Computed values

galena (PbS), Ir_Pb, 1/16 substitution by r2SCAN-L (remark: doubtful) -> net spin magnetic moment per cell 0.998 μ_B